DFT results

Formula & System & Theory & Remark & Result \\
\hline
amorphous oxide of In and Zn in the atomic ratio 2:1 & In atom (bonded to 5 O; 3.70 Å from the defect) at an O vacancy (charge +2; the missing O was bonded to 3 In and 1 Zn; nearest metals In at 2.3 Å, In at 2.3 Å, In at 2.6 Å, Zn at 2.7 Å and In at 3.3 Å) & LAK on r²SCAN geometries & such values missed their lab check, which had only other elements; a learned potential made the glass; includes a lasting rearrangement of the glass & ¹¹⁵In nuclear quadrupole coupling constant (C_Q) 197 MHz \\
amorphous In-Ga oxide (In:Ga = 3:1) & In atom (bonded to 5 O; 3.93 Å from the defect) at interstitial H (charge -1; as H on metal; nearest metals In at 1.9 Å, In at 1.9 Å, In at 2.4 Å, In at 3.1 Å and In at 3.2 Å) & r2SCAN & such values missed their lab check, which had only other elements; a learned potential made the glass; usually not the lowest form at this charge & ¹¹⁵In nuclear quadrupole coupling constant (C_Q) -158 MHz; EFG asymmetry parameter η 0.82 \\
amorphous mixed oxide of indium, gallium and zinc in the atomic proportions 4:1:1 & In atom (bonded to 6 O; 3.97 Å from the defect) at an O vacancy holding one H (charge +1; as H on metal; the missing O was bonded to 2 In and 1 Ga; nearest metals Ga at 1.7 Å, In at 2.4 Å, In at 2.6 Å, In at 3.3 Å and In at 3.6 Å) & r2SCAN & such values missed their lab check, which had only other elements; a learned potential made the glass & ¹¹⁵In nuclear quadrupole coupling constant (C_Q) 282 MHz; EFG asymmetry parameter η 0.42 \\
amorphous In-Zn oxide (In:Zn = 5:1) & In atom (bonded to 5 O at 2.04 to 2.18 Å), defect-free, quenched sample 5 & r2SCAN & such values missed their lab check, which had only other elements; a learned potential made the glass & ¹¹⁵In nuclear quadrupole coupling constant (C_Q) 167 MHz; EFG asymmetry parameter η 0.53 \\